compound	space group	case	functional	remark	result
MnFe3Pd3Ni	Pmm2, no. 25	(001) biaxial strain, ε = +2.4%	mBEEF	-	spin polarisation near the Fermi level -57.90 %; largest single-site spin moment (m_max) 3.985 μB
Pt2Co4Pd	R3m, no. 160	-	PBEsol	-	spin polarisation near the Fermi level -66.76 %; largest single-site spin moment (m_max) 1.917 μB
cubic BaFeO3	-	-	r²SCAN	doubtful	spin polarisation near the Fermi level 70.95 %
W2VSe4Te2	P3m1, no. 156	(0001) biaxial strain, ε = -1%	r²SCAN+D3(BJ)	doubtful	spin polarisation near the Fermi level -93.48 %
Hf2VS6	R-3, no. 148	-	r²SCAN+rVV10	-	spin polarisation near the Fermi level 93.04 %; largest single-site spin moment (m_max) 1.206 μB
La2Rh4NiAs3	P-4m2, no. 115	-	HSE06	doubtful	spin polarisation near the Fermi level -33.16 %; largest single-site spin moment (m_max) 0.894 μB
Ce2HfN2S2	I4/mmm, no. 139	-	PBEsol	-	spin polarisation near the Fermi level 89.89 %; largest single-site spin moment (m_max) 0.871 μB
FeNb2TeS5	Cm, no. 8	-	HSE06	doubtful	spin polarisation near the Fermi level 23.39 %
Rh5Ni4	C2/m, no. 12	-	PBEsol	doubtful	spin polarisation near the Fermi level -2.82 %
MnFe5CoGe	P2/m, no. 10	+3% biaxial strain parallel to (100), zero out-of-plane strain	PBEsol	-	spin polarisation near the Fermi level -1.21 %; largest single-site spin moment (m_max) 2.457 μB; total energy per atom referenced to zero strain 27.66 meV/atom; average in-plane stress (tensile positive) 12.19 GPa
Sc3CoPt2	P4/mmm, no. 123	(001) biaxial strain, ε = +0.75%	OFR2	doubtful	spin polarisation near the Fermi level 20.20 %; largest single-site spin moment (m_max) 1.154 μB
BaLaFeTaO6	I-4, no. 82	-0.8% uniaxial strain parallel to [100]	r²SCAN	-	spin polarisation near the Fermi level -100 %
Rb2MoWCl12	R-3m, no. 166	+4.5% biaxial strain parallel to (0001), zero out-of-plane strain	PBEsol	-	spin polarisation near the Fermi level 67.48 %; largest single-site spin moment (m_max) 1.069 μB; total energy per atom referenced to zero strain 4.996 meV/atom; average in-plane stress (tensile positive) 0.612 GPa
Co2Ga2Se5	P-3m1, no. 164	in the unit cell of Mn2Ga2Se5	BEEF-vdW	doubtful	spin polarisation near the Fermi level 15.61 %
BaIrGeO6	P312, no. 149	+2% biaxial strain parallel to (0001), zero out-of-plane strain	r²SCAN	-	spin polarisation near the Fermi level 78.17 %; largest single-site spin moment (m_max) 1.525 μB; total energy per atom referenced to zero strain 10.31 meV/atom; average in-plane stress (tensile positive) 5.861 GPa
Mn2Ir3Ge	P-3m1, no. 164	6 GPa	PBEsol	doubtful: two programs disagree under PBEsol	spin polarisation near the Fermi level 39.09 %
CaMn2As2	P4/nmm	-	r²SCAN	not the ground state	spin polarisation near the Fermi level -48.41 %; largest single-site spin moment (m_max) 4.163 μB
Cs2KVCl6	Fm-3m, no. 225	-	PBEsol	-	spin polarisation near the Fermi level 100 %; largest single-site spin moment (m_max) 1.828 μB
Magnéli phase V9O17	-	(001) biaxial strain, ε = +1.5%	r²SCAN-L	-	spin polarisation near the Fermi level 98.24 %
V4O9	Pnma	+1.5% uniaxial strain along [010]	r²SCAN	-	spin polarisation near the Fermi level 94.07 %; largest single-site spin moment (m_max) 0.989 μB; total energy per atom referenced to zero strain 2.231 meV/atom; uniaxial tensile stress (negative in compression) 4.173 GPa
CaMnAl6	P4/mmm	-	PBEsol	doubtful	spin polarisation near the Fermi level -23.02 %
CeYNi2Bi2	P-4m2, no. 115	-	PBEsol	-	spin polarisation near the Fermi level 77.53 %; largest single-site spin moment (m_max) 0.678 μB
ReAgF6	R-3	-	r²SCAN	-	spin polarisation near the Fermi level 100 %; largest single-site spin moment (m_max) 1.802 μB
Eu2Zn7Al	P-4m2	+1% uniaxial strain along [110]	PBEsol	-	spin polarisation near the Fermi level 55.99 %; largest single-site spin moment (m_max) 6.731 μB; total energy per atom referenced to zero strain 0.409 meV/atom; uniaxial tensile stress (negative in compression) 0.633 GPa
Eu3Bi2	R-3c, no. 167	-	PBEsol	-	spin polarisation near the Fermi level 99.82 %; G_VRH 4.55 GPa; Hill Young's modulus E_H 12.84 GPa; C11 41.76 GPa; C12 28.84 GPa; C13 21.22 GPa
Co3Al	P4/mmm, no. 123	-	PBEsol	-	spin polarisation near the Fermi level -60.93 %; largest single-site spin moment (m_max) 1.697 μB
HfPtVS6	P312, no. 149	in the unit cell of HfZrVS6	r²SCAN+D3(BJ)	-	spin polarisation near the Fermi level 97.19 %; largest single-site spin moment (m_max) 1.270 μB
Sc5Co4Si	P4/mmm, no. 123	-	mBEEF	doubtful	spin polarisation near the Fermi level 24.78 %
Mn3Co5Pt2	P3m1, no. 156	-	r²SCAN	-	spin polarisation near the Fermi level -57.43 %
LiEuBi	P63/mmc, no. 194	in the unit cell of LiBaBi	LDA (VWN)	-	spin polarisation near the Fermi level 99.41 %; largest single-site spin moment (m_max) 6.869 μB
Fe2Ni	P-3m1, no. 164	(11-20) biaxial strain, ε = -2%	PBEsol	doubtful	spin polarisation near the Fermi level -32.58 %; total energy per atom referenced to zero strain 10.45 meV/atom
TiNbMo2O6	R3, no. 146	in the unit cell of TiVMo2O6	r²SCAN	doubtful	spin polarisation near the Fermi level -77.76 %